Simulation summary

At the kinetic Monte Carlo on r2SCAN level, chemisorbed O on 1 ML Ru/Pt(111) after dosing 3 L of O$_2$ at 350 K shows an O$_{ads}$ coverage of 0.098 ML. At the kinetic Monte Carlo on r2SCAN level, chemisorbed O on 1 ML Pt/Ir(111) after dosing 1000 L of O$_2$ at 450 K shows an O$_{ads}$ coverage of 0.00 ML. According to kinetic Monte Carlo on the mean of r2SCAN and BEEF-vdW, oxygen on W(110), after 10 L of O2 at 300 K has an O$_{ads}$ coverage of 0.64 ML. According to kinetic Monte Carlo on the mean of r2SCAN and BEEF-vdW, chemisorbed oxygen on Ru(0001) dosed at 400 K with 30 L of O$_2$ has an O$_{ads}$ coverage of 0.67 ML.